Simulation summary

According to HSE06+D3, CHN [I4mm, No. 107] (at 2 GPa) has a strong-absorption edge at α = 10 × 10⁴ cm⁻¹ of 8.207 eV, a R at 589 nm of 5.045 %, a refractive index at 589 nm of 1.579, an imaginary refractive index (589 nm) of 0.000, a refractive index at 193 nm of 1.795 and an imaginary refractive index (193 nm) of 0.000.

According to SevenNet-0 (machine-learned potential), In2K2O2STe [Pmm2, No. 25] has a formation energy from the elements of -1.07 eV atom⁻¹.